* underdense amorphous InGaZnO4 of density 5.53 g/cm³, O atom (neighbours In at 2.15 Å (which has 4 O), In at 2.16 Å (6 O), Zn at 2.27 Å (5 O), In at 2.29 Å (5 O); 3.55 Å from the defect) at an O vacancy holding one H (charge 0; as H on metal; the missing O was bonded to 2 In and 1 Ga; nearest metals Ga at 1.7 Å, In at 2.6 Å, Ga at 2.9 Å, Zn at 3.2 Å and Ga at 3.5 Å): DFT-r2SCAN (remark: a learned potential made the glass; it may ionize in a larger cell; this form is never the stable one in HSE06) local s spin magnetization inside the PAW sphere 0.008 electrons, p-projected spin density integrated over the atomic PAW sphere 0.042 electrons